DFT results

Within r²SCAN+rVV10//rev-vdW-DF2, TiBr$_{4}$ adsorbate on Al$_{3}$Ti(110), Al-terminated (remark: the same calculation in rev-vdW-DF2 missed its lab check on binding energies; may include the slab's own magnetism; the program warned about an electronic state) is found to have a harmonic free energy of adsorption at 10 Pa and 200 °C of -1.11 eV, a harmonic free energy of adsorption at 10 Pa and 300 °C of -0.84 eV and a harmonic free energy of adsorption at 10 Pa and 400 °C of -0.57 eV.

Within transition-state theory on r²SCAN+rVV10, RuO4 adsorbed on a full inhibitor layer of ethanethiol (bound by EtSH → C2H5S* + ½ H2; 6.1 per nm²) on bare Cu(111) (1.48 nm² cell) (remark: not checked against measurements; each molecule is taken to wait as the bound ion; the adsorbed precursor is ionized, so this holds only at about one per cell; with estimated vibrations) is found to have an Arrhenius activation energy of molecular desorption at 250 °C of 0.95 eV, a log10(ν$_{des}$ / s⁻¹) for desorption of the intact molecule at 250 °C of 15.4, a base-10 logarithm of the rate constant for desorption of the intact molecule in s⁻¹ at 150 °C of 4.0, a base-10 logarithm of the rate constant for desorption of the intact molecule in s⁻¹ at 250 °C of 6.2 and a base-10 logarithm of the rate constant for desorption of the intact molecule in s⁻¹ at 350 °C of 7.7.

Within harmonic transition-state theory on RPBE//rev-vdW-DF2, the reaction H2* → 2 H* on Si-terminated CoSi2(111) precovered with 8.1 Cl per nm² (A = 1.12 nm²) (remark: the surface itself rearranges; DFT didn't follow the whole path) is found to have a log10 of the rate constant of the forward reaction in s⁻¹ at 200 °C of -4.3, a log10 of the rate constant of the forward reaction in s⁻¹ at 300 °C of -1.7, a log10 of the rate constant of the forward reaction in s⁻¹ at 400 °C of 0.1, a 300 °C reverse rate constant per site at unit coverages, log10(k/s⁻¹) of 0.7 and a log10 γ (reaction probability per gas-phase collision with the surface, no blocking by the layer, 300 °C) of -13.8.

Si–O bond cleavage in Si(OH)$_{3}$-OSi(OH)$_{3}$ (a cluster model of SiO$_{2}$) by H$_{3}$PO$_{4}$ in aqueous solution (3 additional explicit water molecules, 1 M etchant, associative mechanism) was studied in r²SCAN-D4/SMD//B3LYP-D4 (remark: this method missed its lab check; in ωB97M-V/SMD it lies below a neighboring minimum, so is no barrier from that side), where its ΔG of TS1 for Si-O bond formation at 25 °C with respect to the separate reactants equals 48.6 kJ/mol, its Gibbs free energy change from the isolated reactants to the second transition state (hydrogen transfer) at 25 °C equals 56.3 kJ/mol and its G$_{rel}$ of the 3rd TS (Si-O bond-breaking step, T = 25 °C, zero at isolated reactants) equals 66.9 kJ/mol.

The reaction H* + H* → H2(g) (recombinative desorption) at the two atoms of one dimer (Si-H and C-H) on clean Si(001)-(2×1) apart from the reaction site (surface supercell of 2.36 nm²) was studied in transition-state theory on HSE06-D3(BJ)//r²SCAN+rVV10 (remark: r2SCAN+rVV10 missed its lab check on barriers), where its common logarithm of the reaction rate constant over the barrier (s⁻¹) at T = 400 °C equals -6.7, its common logarithm of the reaction rate constant over the barrier (s⁻¹) at T = 600 °C equals -2.0, its common logarithm of the reaction rate constant over the barrier (s⁻¹) at T = 800 °C equals 0.9 and its common logarithm of the reaction rate constant over the barrier (s⁻¹) at T = 1000 °C equals 3.0.

Within r²SCAN+rVV10, a free-standing (112) slab of tetragonal (P42/nmc) ZrO$_{2}$ with 8 cation layers (hkl in the 3.6 × 3.6 × 5.2 Å cell setting, O → 2 Cl substitution at a coverage of 1 per 37 Å² on each surface) (remark: not checked against measurements; it may have no barrier to the lower form; only metastable) is found to have a vertical distance from cation layer 1 to cation layer 2, counted from the surface and averaged over the upper and lower faces of 1.621 Å, a vertical distance from cation layer 2 to cation layer 3, counted from the surface and averaged over the upper and lower faces of 1.942 Å, a vertical distance from cation layer 3 to cation layer 4, counted from the surface and averaged over the upper and lower faces of 1.784 Å and a vertical distance from cation layer 4 to cation layer 5, counted from the surface and averaged over the upper and lower faces of 1.849 Å.

Y/Ta co-substituted Pca2₁ Hf$_{0.5}$Zr$_{0.5}$O$_{2}$ (Y on 12.5% of cation sites, Ta on 12.5% of cation sites) (fully relaxed Hf$_{12}$Zr$_{12}$Y$_{4}$Ta$_{4}$O$_{64}$ supercell, one special quasi-random structure) was studied in hybrid DFT (HSE06) (remark: not checked against measurements), where its calculated bandgap energy (counting any defect levels) equals 5.26 eV.

Within RPBE on r²SCAN geometries, the recoil ejection of SiF from the surface of Si(100)-(2×1), with one H on each dimer atom, then modified (H replaced by F: 3.4 per nm²) (kick along the outward normal to the group SiF as a whole, which has 3 Si-Si bonds to the surface and whose Si lies 1.51 Å below the highest atom, 1.18 nm² cell at 0 K) (remark: the same calculation in r2SCAN missed its lab check on differences between elements' cohesive energies) is found to have a frozen-geometry removal energy E$_{rem}$ of neutral SiF of 5.68 eV.

Within r²SCAN+rVV10//rev-vdW-DF2, the reaction CC(O)O* → CO2* + C* on Ru(0001) (remark: the same calculation in rev-vdW-DF2 missed its lab check) is found to have an energy barrier for the surface reaction from the adsorbed initial state of 0.46 eV.

Within DFT (PBEsol), the $\mathrm{C_{Ga}}$ defect in zinc-blende gallium monoarsenide in F$\bar{4}$3m (q = +1) is found to have an interatomic separation r(C-As) for the 4 As atoms closest to C of 2.11 Å and a stretching force constant between carbon and each of its 4 nearest arsenic atoms of 4.1 eV/Å².

Within DFT (r2SCAN), N on O's site in amorphous In-Ga-Zn oxide (In:Ga:Zn = 2:1:2) (charge +1, as N bonded to an O, with O bonded to In at 2.20 Å, Zn at 2.34 Å, and N bonded to Zn at 1.87 Å, Ga at 1.88 Å, In at 2.16 Å) (remark: a learned potential made the glass) is found to have an O–N bond distance of 1.513 Å, a highest harmonic frequency from a partial Hessian of the defect atoms only of 791 cm-1, a Bader charge of that O of -0.86 e and a Bader charge of that N of -0.92 e.

Within r²SCAN+rVV10, tetrakis(ethylmethylamido)hafnium adsorbed on (110)-oriented W with a (2×1) superstructure of O in threefold hollows (one O per two surface W atoms) (supercell area of 1.13 nm²) (remark: not checked against measurements; crowded by its periodic images) is found to have a molecular adsorption energy (negative if bound) of -2.73 eV.